Calculated properties

| Compound | Case | Method | Remark | Quadrupole coupling C_Q of ¹⁷O [MHz] | Field-gradient asymmetry η |
|---|---|---|---|---|---|
| am-InGaZnO4 | O atom (bonded to 2 In and 2 Zn; 3.55 Å from the defect) at an O vacancy holding two H (charge +2; as one H on metal and a hydroxyl; the missing O was bonded to 3 In and 1 Zn; nearest metals In at 2.0 Å, In at 2.3 Å, In at 2.4 Å, Zn at 2.4 Å and Zn at 3.0 Å) | r²SCAN | such values missed their lab check; a learned potential made the glass | 1.47 | 0.47 |